With RPBE//rev-vdW-DF2, we obtain for atomic H adsorbed on Ru(0001) precovered with 9.8 O per nm² (1.02 nm² cell) (remark: the same calculation in rev-vdW-DF2 missed its lab check on clean surfaces) a formation energy referenced to gas-phase H2 of -0.04 eV and a weakening of adsorption relative to the clean surface (positive if weaker) of 0.43 eV.
With optB88-vdW//rev-vdW-DF2, we obtain for Mo(CH3)Cl2 on Mo(110) (remark: the same calculation in rev-vdW-DF2 missed its lab check; some starts fell apart, so it may be short-lived) an E_form using solid Mo and CH4, HCl and H2 gases as references of -2.46 eV.
With r2SCAN+rVV10//rev-vdW-DF2, we obtain for the cyclo[CCH(O)CHCHCHCH] surface species on rhodium (211) (remark: the same calculation in rev-vdW-DF2 missed its lab check; the slab's lower magnetic state isn't used) a reaction energy to form it from the gases H2O, CH4 and H2 of 6.11 eV.